DFT results

With r2SCAN, we obtain for ordered Ta0.75Nb0.25Pt2 (Immm) (remark: doubtful: the cell and its end members may not have kept one structure) a mixing energy relative to TaPt2 and NbPt2 in the I4/mmm structure of 0.027 meV/atom.

Calculations on TaNb3Pt8 (Immm) with PET-OMat-S (machine-learned potential) (remark: doubtful: the cell and its end members may not have kept one structure) yield a mixing energy relative to TaPt2 and NbPt2 in the I4/mmm structure of -0.820 meV/atom.